{"compound": "rhombohedral C₂TaTi", "space_group": "#166", "method": "SCAN", "average DOS within approximately ±0.4 eV of the Fermi level [states/eV per atom]": 0.283}
{"compound": "trigonal Al₄N₃P(112̄0) slab", "space_group": "#156", "system": "t_film = 4.9 Å", "method": "GGA-PBEsol", "ionization potential (IP) [eV]": 5.11}
{"compound": "In3GaSbP3", "space_group": "R3m", "method": "HSE06 hybrid DFT", "calculated largest energy gap near the Fermi level [eV]": 0.716, "calculated ε(lowest unoccupied) − ε(highest occupied) [eV]": 0.716}
{"compound": "Ga2AlAs2Sb", "space_group": "P3m1", "system": "(11-20) surface, 4.2 Å film", "method": "GGA-PBEsol", "ionization potential (IP) [eV]": 5.24}
{"compound": "beta-NaFeO2-type MgN₂Si", "method": "PET-OMat-S (machine-learned potential)", "V/N [Å3/atom]": 10.9}
{"compound": "rhombohedral GeSiSn₂(112̄0) slab", "space_group": "#160", "system": "4.2-Å-thick slab passivated with hydrogen", "method": "GGA-PBEsol", "film thickness t between the outermost non-hydrogen atom centers [Å]": 2.295, "closest contact distance among atoms other than hydrogen [Å]": 2.398}
{"compound": "tetragonal BrIKRb(110) slab", "space_group": "#123", "system": "t_film = 14.1 Å", "method": "PBE+D3(BJ)", "conduction band minimum below the vacuum level [eV]": 1.66}
{"compound": "monoclinic HfO₄Ti(100) slab", "space_group": "#4", "system": "t_film = 9.9 Å", "method": "HSE06 hybrid DFT", "calculated band gap [eV]": 3.87, "experimental value": "HfO4Ti (orthorhombic, Pbcn): optical gap 3.42 eV (film, annealed, indirect allowed transition, XPS Hf:Ti 0.38:0.62, optical absorption)"}
{"compound": "PdS2", "space_group": "Pbca", "method": "DFT-LDA", "formation energy from the elements [eV/atom]": -0.44, "experimental value": "formation enthalpy -81.2 kJ/mol (298 K)"}
{"compound": "orthorhombic NiRuSi₂", "space_group": "#31", "method": "LAK", "remark": "doubtful: it includes the strain energy of another functional's geometry", "formation energy from the elements [eV/atom]": -0.51}
{"compound": "cubic Hf₆N₈TiZr", "space_group": "#225", "method": "GGA-PBE", "calculated band gap [eV]": 0.00}
{"compound": "orthorhombic B₂CrW(010) slab", "space_group": "#38", "system": "t_film = 7.6 Å", "method": "rVV10", "remark": "doubtful: it includes the strain energy of another functional's geometry", "surface energy γ [J/m²]": 4.01}
{"compound": "Fe₃Re", "system": "(0001) thin film, ~10 Å thick ({0001} of the parent hexagonal lattice), outermost Fe replaced by Ru", "method": "GGA-PBE", "remark": "doubtful", "average DOS within approximately ±0.2 eV of the Fermi level [states/eV per atom]": 1.050}
{"compound": "diamond-cubic Ge", "space_group": "Fd-3m", "method": "GGA-PBE", "average DOS within approximately ±0.4 eV of the Fermi level [states/eV per atom]": 0.048, "highest zone-center phonon frequency of the computed cell [cm⁻¹]": 272.0}
{"compound": "ZrTi3N4Cl4", "space_group": "Cmm2", "method": "PBE+D3(BJ)", "V/N [Å3/atom]": 17.3}
{"compound": "trigonal HfPtSe₃Te", "space_group": "#156", "system": "substitutional P on the Se site (site 2 of 3), doped with 16.7% phosphorus and biaxially strained by -1% in the (0001) plane", "method": "GGA-PBEsol", "average DOS within approximately ±0.4 eV of the Fermi level [states/eV per atom]": 0.303}
{"compound": "rock-salt PbTe", "space_group": "Fm-3m", "system": "(001) surface, 9.7 Å film", "method": "TPSS", "remark": "doubtful: it includes the strain energy of another functional's geometry", "surface energy γ [J/m²]": 0.20}
{"compound": "tetragonal Al₂In₂KNa₃", "space_group": "#115", "method": "GGA-PBE", "average DOS within approximately ±0.4 eV of the Fermi level [states/eV per atom]": 0.220}
{"compound": "orthorhombic Si₄TaW(010) slab", "space_group": "#65", "system": "t_film = 11.9 Å", "method": "PW91", "average DOS within approximately ±0.2 eV of the Fermi level [states/eV per atom]": 0.408}
{"compound": "tetragonal Cu₂LaSn₂", "space_group": "#129", "system": "substitutional Sb on the Sn site (5-fold site), Sb doping level: 12.5%", "method": "GGA-PBEsol", "average DOS within approximately ±0.4 eV of the Fermi level [states/eV per atom]": 0.320}
{"compound": "tetragonal Ge₂W", "space_group": "#139", "system": "substitutional Bi on the Ge site, substituted fraction x = 1/18", "method": "optB86b-vdW", "remark": "doubtful: it includes the strain energy of another functional's geometry", "ΔE_sub [eV]": 2.39}
{"compound": "rhombohedral GeSbScSe₄", "space_group": "#160", "system": "free-standing 2D crystal, 2 ML", "method": "vdW-DF-cx", "energy of cleavage [J/m²]": 0.37}
{"compound": "trigonal Ge₄SiSn(112̄0) slab", "space_group": "#156", "system": "8.2-Å-thick slab passivated with hydrogen", "method": "PW91", "conduction band minimum below the vacuum level [eV]": 3.58}
{"compound": "orthorhombic CuMgP", "space_group": "#62", "method": "DFT-LDA", "calculated ε(lowest unoccupied) − ε(highest occupied) [eV]": 0.000}
{"compound": "GeSiO4", "space_group": "P-421m", "system": "Sb substituting for Ge, 1 in 4", "method": "PET-MAD-S 1.6 (machine-learned potential)", "ΔE_sub [eV]": 2.72}
{"compound": "NiTeSe", "space_group": "P3m1", "system": "neutral Se vacancy, 27-atom cell, from the pure elements", "method": "optB88-vdW", "remark": "doubtful: it includes the strain energy of another functional's geometry", "formation energy E_f [eV]": 1.55}
{"compound": "L12 Cu₃Pt", "method": "GGA-PBEsol", "average DOS within approximately ±0.2 eV of the Fermi level [states/eV per atom]": 0.448, "average band velocity magnitude at E_F [10⁵ m/s]": 5.893}
{"compound": "TiW2", "space_group": "Fmmm", "system": "(100) surface, 6.3 Å film", "method": "GGA-PBEsol", "surface energy γ [J/m²]": 3.47}
{"compound": "rhombohedral Be₃S₂Te₂Zn(112̄0) slab", "space_group": "#160", "system": "t_film = 9.6 Å", "method": "r2SCAN meta-GGA", "surface energy γ [J/m²]": 0.34}
{"compound": "WC-type NV(112̄0) slab", "system": "t_film = 4.1 Å", "method": "GGA-PBE", "average DOS within approximately ±0.2 eV of the Fermi level [states/eV per atom]": 1.079}
{"compound": "PtSSe₂SnTe", "system": "neutral missing Te atom in a sheet, 36-atom simulation cell", "method": "GGA-PBE", "remark": "doubtful", "conduction band minimum below the vacuum level [eV]": 4.57}
{"compound": "GaN", "system": "neutral native Ga interstitial, 36-atom simulation cell", "method": "GGA-PBEsol", "max. displacement of host atoms [Å]": 0.879}